Formula  Symmetry  Method  Remark  Result
CrZrHf2N4  Pmmm, #47  hybrid DFT (HSE06)  without LO-TO splitting  maximum zone-center phonon frequency (no LO-TO splitting) 595 cm^-1
BiTi2Sc2Sb  I4mm, #107  PET-MAD-S 1.6 (machine-learned potential)  -  Voigt–Reuss–Hill shear modulus 33.67 GPa; polycrystalline Young's modulus (Hill) 87.31 GPa; single-crystal elastic constant C11 91.76 GPa; single-crystal elastic constant C12 54.33 GPa; single-crystal elastic constant C13 55.19 GPa; single-crystal elastic constant C33 144.2 GPa